DFT results

Compound; Symmetry; System; Functional; Calculated E_g [eV]
Na4LiF5; I4/mmm; -2% isotropic strain within the (001) plane; r²SCAN; 7.58
MgZn2Te3; Imm2; +2% isotropic strain within the (001) plane; GGA-PBE; 1.35